crystal & symmetry & case & method & remark & result \\
\hline
GeSi3C & R-3m & (11-20) surface, 3.6 Å film & HSE06 hybrid DFT & doubtful & electronic density of states near the Fermi level (within about 0.2 eV) 0.363 states/eV per atom \\
indium metal (001) & P4_132, no. 213 & 8.1 Å film & WC & doubtful & electronic density of states near the Fermi level (within about 0.2 eV) 0.426 states/eV per atom \\
Al4HfZr2C6 (aluminum hafnium zirconium carbide) & R-3m, no. 166 & (0001) surface plane, 16.3 Å film & DFT (PBEsol) & - & electronic density of states near the Fermi level (within about 0.2 eV) 0.172 states/eV per atom \\
NbW2MoS8 & Pm & sheet, 1 layer & rVV10 & - & electronic density of states near the Fermi level (within about 0.2 eV) 0.328 states/eV per atom \\
TiWN2 (titanium tungsten nitride) & P3m1, no. 156 & - & HSE06 hybrid DFT & - & electronic density of states near the Fermi level (within about 0.2 eV) 0.447 states/eV per atom \\
Heusler ScCu2Ga & Fm-3m & (110) surface, 4.3 Å film & DFT (PBEsol) & - & electronic density of states near the Fermi level (within about 0.2 eV) 0.503 states/eV per atom \\
HfMoGe (hafnium molybdenum germanide) & Pnma, no. 62 & (001) surface plane, 8.3 Å film & BEEF-vdW & - & electronic density of states near the Fermi level (within about 0.2 eV) 0.620 states/eV per atom \\
CaNbO3 & R3c & (11-20) surface, 8.3 Å film & r2SCAN meta-GGA & - & electronic density of states near the Fermi level (within about 0.2 eV) 0.358 states/eV per atom \\
intermetallic CoNi2 & - & (001) slab, about 12 Å thick ({111} on the underlying cubic axes), with Cu for the outermost Ni & DFT (PBEsol) & - & electronic density of states near the Fermi level (within about 0.2 eV) 1.147 states/eV per atom; spin polarization P close to the Fermi level -68.56 %; largest atomic spin magnetic moment 1.731 μ_B \\
B2 SmTl & - & - & r2SCAN meta-GGA & doubtful: the cells may be in different spin or electronic states, so their differences needn't come from the stated change & electronic density of states near the Fermi level (within about 0.2 eV) 4.161 states/eV per atom; spin polarization P close to the Fermi level 87.30 % \\
intermetallic Sc3Rh2Al (110) & P4/mmm, no. 123 & 9.1 Å film & HISS & doubtful & electronic density of states near the Fermi level (within about 0.2 eV) 0.518 states/eV per atom \\
ZrV2SnSe8 (zirconium vanadium tin selenide) & C2, no. 5 & 2D form, 1 layer & r2SCAN meta-GGA & - & electronic density of states near the Fermi level (within about 0.2 eV) 0.295 states/eV per atom; spin polarization P close to the Fermi level 66.42 %; largest atomic spin magnetic moment 1.427 μ_B \\